Calculated properties

TiTa3NbC4 in Cm / r2SCAN meta-GGA / density of states N(E) averaged over approximately EF ± 0.4 eV 0.387 states/eV per atom / mixing energy relative to TiNb4C4 and TiTa4C4 in the I4/m structure -1.553 meV atom⁻¹